Simulation summary

r²SCAN+D3(BJ) run on trigonal SbS [P-3m1, #164] finished: volume = 25.5 Å³/atom
MACE-MPA-0 (machine-learned potential) run on orthorhombic HfTa2VO8 (hafnium tantalum vanadium oxide) [C222, #21], at 9 GPa finished: volume = 12.7 Å³/atom
HSE06+D3 run on CdI2-type HfSe2 finished: volume = 25.5 Å³/atom
r2SCAN meta-GGA run on tetragonal Pb3CdSe4 (lead cadmium selenide) [P4/mmm, #123] finished: volume = 28.0 Å³/atom